First-principles data

At the transition-state theory on optB88-vdW//r²SCAN+rVV10 (no better than guessing on published processes) level, the initial uptake of W(CO)6 with no inhibitor on uncovered TiN(100) compared with amorphous SiO2 having an OH density of 4.1 nm⁻² (precursor at 10 Pa) (remark: r2SCAN+rVV10 missed its lab check on sticking probabilities; first steps on ideal surfaces, not a film's selectivity; one patch of a glass that a learned potential made; the limits are for a further step that takes 1 s or no time; the slab has a lower form; this approach missed its lab check on selectivity) shows a lower limit of log10(uptake rate on TiN(100) / uptake rate on SiO2) at 150 °C of 6.9, a lower limit of log10(uptake rate on TiN(100) / uptake rate on SiO2) at 250 °C of 2.9, a lower limit of log10(uptake rate on TiN(100) / uptake rate on SiO2) at 350 °C of 0.1, an upper limit of log10 of the uptake rate on TiN(100) over that on SiO2 at 150 °C of 9.5, an upper limit of log10 of the uptake rate on TiN(100) over that on SiO2 at 250 °C of 8.5 and an upper limit of log10 of the uptake rate on TiN(100) over that on SiO2 at 350 °C of 7.8.